gaseous Co(Si(OH)3)Cp by r²SCAN-D4//ωB97X-D3(BJ) (remark: a ground state's spin is unsure) → doublet-minus-quartet energy -10.1 kJ mol⁻¹